DFT results

## KNaBi8O12I2 in Immm
RPBE results
remark: doubtful: it includes the strain energy of another functional's geometry
energy of mixing from KBi4O6I and NaBi4O6I in the P6/mmm structure: 0.314 meV/atom